| compound | case | functional | remark | result |
|---|---|---|---|---|
| a-SiO2 with an OH site density of 4.1 sites/nm² | reaction Co(CO)3(NO) → Co(CO)2(NO)* + CO, in-plane cell area 1.45 nm², pressure of the gas 10 Pa | transition-state theory on rev-vdW-DF2//r2SCAN+rVV10 | this method missed its lab check on sticking probabilities; one patch of a glass that a learned potential made; the slab has a lower form | log10 of the net rate per site in s⁻¹, ignoring competing reactions (150 °C) -10.8; log10 of the net rate per site in s⁻¹, ignoring competing reactions (250 °C) -8.6; log10 of the net rate per site in s⁻¹, ignoring competing reactions (350 °C) -7.1; log10 of the net rate per site in s⁻¹, ignoring competing reactions (450 °C) -6.0 |
| bare (111) face of copper | reaction Ru(EtCp)2 → C14H17Ru* + H* (by C-H scission; Ru(EtCp)2 = bis(ethylcyclopentadienyl)ruthenium) at a full inhibitor layer of butanoic acid (bound by nPrCOOH → C4H7O2* + ½ H2; 6.1 per nm²), surface cell area 1.48 nm² | rev-vdW-DF2//r2SCAN+rVV10 | not checked against measurements; a surface atom is drawn up, over an unknown barrier; from a constrained structure, not a true saddle | transition-state energy (relative to the separated reactants) 3.70 eV; activation barrier (from the adsorbed state) 4.14 eV; shift of the transition-state energy by the inhibitor (inhibited less uninhibited surface, each at its best site) 3.36 eV |
| a-HfO2 with an OH site density of 6.7 sites/nm² | reaction MoOCl4 → MoOCl3* + Cl*, surface cell area 1.19 nm² | rev-vdW-DF2//r2SCAN+rVV10 | not checked against measurements; one patch of a glass that a learned potential made; other bonds change too | reaction energy (from the separated reactants to the adsorbed products, with the surface annealed) -2.01 eV |
| bare (10-10) face of ruthenium | MoCl5 adsorbed, in-plane cell area 0.92 nm², pressure of the gas 10 Pa | transition-state theory on optB88-vdW//r2SCAN+rVV10 | not checked against measurements; its electronic state is in doubt; r2SCAN+rVV10's magnetism here may be an artefact | log10 of the equilibrium fractional coverage by the intact molecule, ignoring reactions (250 °C) 0.0 |
| bare (110) face of tungsten | (cyclopentadienyl)tris(dimethylamido)hafnium adsorbed on a full inhibitor layer of octylphosphonic acid (bound by OctPO3H2 → PC8H18O3* + ½ H2; 5.4 per nm²), surface cell area 1.48 nm² | r2SCAN+rVV10 | - | height of the precursor's Hf above the undisturbed layer's top heavy atom 2.8 Å |
| a-Si3N4 with 4.3 NH2/nm² and 4.3 NH/nm² | tetrakis(dimethylamido)hafnium adsorbed on a full inhibitor layer of 1,2-ethanedithiol (bound by ethanedithiol + NH2* → C2H5S2* + NH3; 3.4 per nm²), in-plane cell area 1.16 nm², pressure of the gas 10 Pa | transition-state theory on HSE06-D3(BJ)//r2SCAN+rVV10 | not checked against measurements; one patch of a glass that a learned potential made; the reference layer relaxed to a lower form; the slab has a lower form; with estimated vibrations | log10 of the equilibrium fractional coverage by the intact molecule, ignoring reactions (250 °C) -8.0 |
| amorphous Al2O3 with 7.2 OH per nm² | diethylzinc adsorbed on a full inhibitor layer of aniline (bound by aniline + OH* → C6H6N* + H2O; 4.5 per nm²), 1.11 nm² cell | ωB97M-V//r2SCAN+rVV10 | not checked against measurements; one patch of a glass that a learned potential made; the slab has a lower form | molecular adsorption energy (negative if bound) -0.54 eV |
| bare TiN(100) | tricarbonyl(trimethylenemethane)ruthenium adsorbed on a full inhibitor layer of phenol (bound by phenol → C6H5O* + ½ H2; 5.6 per nm²), 1.78 nm² cell | r2SCAN+rVV10 | not checked against measurements | molecular adsorption energy (negative if bound) -0.41 eV |
| Si(110), with one H on each top Si atom | reaction Si-H* + HfCp(NMe2)3 → Si-Hf(NMe2)3* + CpH (HfCp(NMe2)3 = (cyclopentadienyl)tris(dimethylamido)hafnium), 1.25 nm² cell | r2SCAN+rVV10 | - | length of the new Hf-Si bond in the product 2.79 Å |
| a-InGaZnO4 with an OH site density of 6.9 sites/nm² | reaction Hf(MeCp)2Me(OMe) → Hf(MeCp)2(OMe)* + Me* (with one of the surface's OH pulled off it and onto the Hf in the product's settled form, so that the unit has no bond to the surface; Hf(MeCp)2Me(OMe) = methoxo(methyl)bis(methylcyclopentadienyl)hafnium), in-plane cell area 1.16 nm², pressure of the gas 10 Pa | transition-state theory on HSE06-D3(BJ)//r2SCAN+rVV10 | r2SCAN+rVV10 missed its lab check on sticking probabilities; a product has no bond to the surface, and might desorb; one patch of a glass that a learned potential made; the product can fall back, so it assumes a further step that takes 1 s; the slab has a lower form; with estimated vibrations | log10 of the net rate per site in s⁻¹, ignoring competing reactions (150 °C) 4.1; log10 of the net rate per site in s⁻¹, ignoring competing reactions (250 °C) 3.2; log10 of the net rate per site in s⁻¹, ignoring competing reactions (350 °C) 1.3; log10 of the net rate per site in s⁻¹, ignoring competing reactions (450 °C) -1.3 |